orthorhombic ScPt (space group Cmcm, No. 63); r2SCAN; Sc 3d electron count per atom (filled states): 1.8; scandium 3d band centre (filled states only, Fermi level at zero): -2.75 eV; Pt 5d electron count per atom (filled states): 9.0; platinum 5d band centre (filled states only, Fermi level at zero): -3.70 eV
monoclinic Co$_5$(TeO$_3$)$_4$Br$_2$ (space group C2/c, No. 15); r2SCAN+U+rVV10; Br 4p electron count per atom (filled states): 5.6; band center ε_4p − E$_{VBM}$ of occupied Br states: -1.61 eV; O 2p electron count per atom (filled states): 5.1; band center ε_2p − E$_{VBM}$ of occupied O states: -3.47 eV
monoclinic K$_4$Ba$_2$SnP$_4$ (space group Cc, No. 9); r2SCAN+rVV10; Sn 5p electron count per atom (filled states): 2.5; P 3p electron count per atom (filled states): 4.6; band center ε_3p − E$_{VBM}$ of occupied P states: -0.94 eV
orthorhombic Ce$_2$MnN$_3$ (space group Immm, No. 71); r2SCAN; Ce 5d electron count per atom (filled states): 1.7; cerium 5d band centre (filled states only, Fermi level at zero): -3.35 eV; Ce 4f electron count per atom (filled states): 1.0; cerium 4f band centre (filled states only, Fermi level at zero): -1.26 eV; Mn 3d electron count per atom (filled states): 5.2; manganese 3d band centre (filled states only, Fermi level at zero): -3.30 eV
rhombohedral BaAu$_3$ (space group R$\bar{3}$m, No. 166); r2SCAN; Ba 5p electron count per atom (filled states): 6.0; barium 5p band centre (filled states only, Fermi level at zero): -13.72 eV; Au 5d electron count per atom (filled states): 9.8; gold 5d band centre (filled states only, Fermi level at zero): -4.13 eV
monoclinic La$_4$IrCu (space group P2$_1$/m, No. 11); r2SCAN; La 5d electron count per atom (filled states): 2.3; lanthanum 5d band centre (filled states only, Fermi level at zero): -1.59 eV; La 4f electron count per atom (filled states): 0.1; lanthanum 4f band centre (filled states only, Fermi level at zero): -1.68 eV; Ir 5d electron count per atom (filled states): 7.9; iridium 5d band centre (filled states only, Fermi level at zero): -2.72 eV
orthorhombic TlV$_2$SbO$_8$ (space group Pnma, No. 62); r2SCAN; Tl 6s electron count per atom (filled states): 1.9; band center ε_6s − E$_{VBM}$ of occupied Tl states: -1.58 eV; Tl 6p electron count per atom (filled states): 0.4; band center ε_6p − E$_{VBM}$ of occupied Tl states: -2.34 eV; V 3d electron count per atom (filled states): 2.9; band center ε_3d − E$_{VBM}$ of occupied V states: -2.90 eV
monoclinic La$_2$Ru$_2$Si$_2$C (space group C2/m, No. 12); r2SCAN; Si 3p electron count per atom (filled states): 2.7; silicon 3p band centre (filled states only, Fermi level at zero): -2.96 eV; C 2p electron count per atom (filled states): 3.0; carbon 2p band centre (filled states only, Fermi level at zero): -4.09 eV